DFT results

trigonal Na₂CrF₆ (P-3, No. 147); PBE+U; magnetic moment per atom: 0.22 Bohr magnetons per atom
trigonal Y₃Cu₃SeS₅ (P31m, No. 157); r²SCAN+D3(BJ) (remark: doubtful: it includes the strain energy of another functional's geometry); E_form: -1.63 eV/atom